Q: What does PBEsol give for BaNi2Al9 in P6/mmm (r2SCAN structure)?
A: The ballistic conductance per area (across the (0001) plane) is 0.429 ×10¹⁵ S/m², the ballistic conductance per area (across the (10-10) plane) is 0.381 ×10¹⁵ S/m², the ballistic conductance per area (across the (11-20) plane) is 0.381 ×10¹⁵ S/m² and the ballistic conductance per area (across the (10-11) plane) is 0.423 ×10¹⁵ S/m².

Q: What does r²SCAN + SOC give for ScPtIn in P-62m (r2SCAN structure)?
A: The ballistic conductance per area (across the (0001) plane) is 0.494 ×10¹⁵ S/m², the ballistic conductance per area (across the (10-10) plane) is 0.323 ×10¹⁵ S/m², the ballistic conductance per area (across the (11-20) plane) is 0.319 ×10¹⁵ S/m² and the ballistic conductance per area (across the (10-11) plane) is 0.502 ×10¹⁵ S/m².